DFT results

C6 Nb1 Zr5 (No. 12) was studied in DFT (r2SCAN), where its volume equals 12.7 Å³ per atom.
Cu3Mo2O8(OH)2 (P-1) was studied in r2SCAN+U, where its formation energy from the elements equals -1.40 eV atom⁻¹.
Within DFT (r2SCAN), a neutral v_N center in Ca7 N6 Si1 (No. 60) (N-rich conditions) is found to have an E_form of 3.87 eV.
In1 Se6 Y4 (No. 63) was studied in r2SCAN+rVV10, where its volume equals 26.8 Å³ per atom.